Within r²SCAN, SrLa3Zn4 [No. 123] is found to have a states at the Fermi level per eV per atom of its element (Sr 4d) of 0.58, a states at the Fermi level per eV per atom of its element (La 5d) of 1.10, a states at the Fermi level per eV per atom of its element (La 4f) of 0.13 and a states at the Fermi level per eV per atom of its element (Zn 3d) of 0.012. Within r²SCAN+rVV10, BaSb2S4 [No. 9] is found to have a density of 4.38 g/cm³. MgCd3Te4 [No. 38] was studied in HSE, where its computed least direct gap equals 1.92 eV, its computed band gap with spin-orbit coupling equals 1.63 eV and its computed least direct gap with spin-orbit coupling equals 1.63 eV. La2RhPt4Sn3 [No. 115] was studied in r²SCAN, where its electrons per atom (filled shells, Pt 5d) equals 9.0, its band centre from the Fermi level (filled shells, Pt 5d) equals -3.70 eV, its electrons per atom (filled shells, Sn 5s) equals 1.4, its band centre from the Fermi level (filled shells, Sn 5s) equals -8.19 eV, its electrons per atom (filled shells, Sn 5p) equals 2.7 and its band centre from the Fermi level (filled shells, Sn 5p) equals -3.65 eV. YScPd2Sb2 [No. 6] was studied in r²SCAN, where its electrons per atom (filled shells, Sb 5s) equals 1.5, its band centre from the valence band top (filled shells, Sb 5s) equals -10.17 eV, its electrons per atom (filled shells, Sb 5p) equals 3.8 and its band centre from the valence band top (filled shells, Sb 5p) equals -3.34 eV. Within r²SCAN, Sr2NiRh2 [No. 64] is found to have a plasma frequency of 3.18 eV, a rms Fermi velocity of 4.20 ×10⁵ m/s, a resistivity times mean free path of 23.6 ×10⁻¹⁶ Ω m², a lowest plasma frequency of 0.36 eV, a highest plasma frequency of 4.60 eV and a resistivity times mean free path along best axis of 13.4 ×10⁻¹⁶ Ω m². Within r²SCAN, Zn2AsPO7 [Cm] is found to have a distance to the next valence band of 0.45 eV. LaPt2In2 [No. 139] was studied in r²SCAN, where its elastic constant (C11) equals 120 GPa, its elastic constant (C12) equals 99.5 GPa, its elastic constant (C13) equals 103 GPa, its elastic constant (C33) equals 150 GPa, its elastic constant (C44) equals 19.7 GPa and its elastic constant (C66) equals 23.9 GPa.